Simulation summary

Ca3SnSe4 (space group P4/mmm) / vdW-DF-cx / elastic constant C33 121.8 GPa / elastic constant C44 20.40 GPa / Poisson's ratio (Hill average) 0.245 / longitudinal speed of sound in a polycrystal 4.643 km/s / transverse speed of sound in a polycrystal 2.700 km/s / elastic Debye temperature 299.7 K
Ni2CuSn4 (space group R-3m) / r²SCAN / elastic constant C33 168.6 GPa / elastic constant C44 54.95 GPa / Poisson's ratio (Hill average) 0.297 / longitudinal speed of sound in a polycrystal 4.424 km/s / transverse speed of sound in a polycrystal 2.379 km/s / elastic Debye temperature 298.2 K
COSe (space group R3m) / r2SCAN+D3(BJ) / elastic constant C33 32.40 GPa / elastic constant C44 2.75 GPa / Poisson's ratio (Hill average) 0.244
CsKPdSi2 (space group P3m1), on the lattice of CsRbPdSi2 / DFT-LDA / elastic constant C33 174.1 GPa / elastic constant C44 1.37 GPa / Poisson's ratio (Hill average) 0.310